Computed values

Within r2SCAN+rVV10, C26H18N4 in P-1 is found to have a distance between the nearest carbon and hydrogen atoms of 1.08 Å, a distance between the nearest carbon and nitrogen atoms of 1.17 Å and a nearest-neighbour C–C distance of 1.35 Å.
Within DFT-r2SCAN, Ni2PdTe2 in C2/c is found to have a distance between the nearest nickel and tellurium atoms of 2.50 Å and a distance between the nearest nickel and palladium atoms of 2.71 Å.